Computed values

α-cristobalite SiO2(101) with 4.9 single silanols per nm², band of the antisymmetric Ru-C stretch of C bonded to O and Ru (one mode per cell) at the reacting site after the step O-H* + RuCpEt(CO)2 → O-Ru(C5H5)(CO)2* + C2H6, 1.6 nm² cell; GGA-PBEsol (remark: such values missed their lab check in r2SCAN+rVV10; the product may have lower forms); harmonic wavenumber 508 cm-1